DFT results

## cubic Pt [Fm3̄m], (110) cleavage, cleaved between atomic layers spaced 1.39 Å apart
DFT-r2SCAN results
remark: a lower, probably false magnetic state was set aside
decohesion stress at 1.4 Å opening without atomic relaxation: 17.3 GPa
decohesion stress at 1.9 Å opening without atomic relaxation: 10.0 GPa
decohesion stress at 2.6 Å opening without atomic relaxation: 4.19 GPa
decohesion stress at 3.6 Å opening without atomic relaxation: 0.92 GPa

## cubic Rh [Fm3̄m], cleavage along a (111) plane doped with Si at Rh sites, Si areal density 4.0 nm⁻², i.e. 1 per 4 in-plane primitive cells, uncharged cell, interlayer spacing 2.19 Å at the cut
DFT-r2SCAN results
decohesion stress at 0.25 Å opening without atomic relaxation: 28.5 GPa
decohesion stress at 0.45 Å opening without atomic relaxation: 33.2 GPa
decohesion stress at 0.65 Å opening without atomic relaxation: 31.0 GPa
decohesion stress at 0.9 Å opening without atomic relaxation: 25.2 GPa
decohesion stress at 1.4 Å opening without atomic relaxation: 14.0 GPa
decohesion stress at 2.2 Å opening without atomic relaxation: 4.54 GPa

## cubic Al [Fm3̄m], cleavage along a (111) plane doped with Co at Al sites, Co areal density 3.63 nm⁻², i.e. 1 per 4 in-plane primitive cells, uncharged cell, interlayer spacing 2.30 Å at the cut
DFT-r2SCAN results
decohesion stress at 2.2 Å opening without atomic relaxation: 2.55 GPa

## cubic Mo [Im3̄m], (111) cleavage, cleaved between atomic layers spaced 0.91 Å apart
DFT-r2SCAN results
decohesion stress at 1.05 Å opening without atomic relaxation: 36.5 GPa
decohesion stress at 1.4 Å opening without atomic relaxation: 26.8 GPa
decohesion stress at 1.9 Å opening without atomic relaxation: 15.9 GPa
decohesion stress at 2.6 Å opening without atomic relaxation: 8.06 GPa
decohesion stress at 3.6 Å opening without atomic relaxation: 3.00 GPa